First-principles data

| formula | system | theory | remark | neutral S removal energy at frozen geometry [eV] |
|---|---|---|---|---|
| reconstructed bare monoclinic HfO₂(001) with O then replaced by S at 2.8 per nm² | recoil ejection of S from the surface, T = 0 K, cell area A = 1.06 nm², outward recoil ⊥ surface, outermost S bound to 2 substrate Hf atoms | r²SCAN | not checked against measurements | 7.90 |